Computed values

Calculations on a (01-12)-oriented surface of YZr2N3 (No. 164) with DFT-r2SCAN yield an adsorption energy of whole H2O in r2SCAN of -0.72 eV.
With r²SCAN+rVV10, we obtain for K4Hf5O12 (P-3m1) a magnetic moment of 0.0 μB/atom.